{"formula": "triclinic Mn2VO4", "sg": "P-1", "xc": "r2SCAN meta-GGA", "lead of parallel spins over the best other order [meV per magnetic atom]": -45}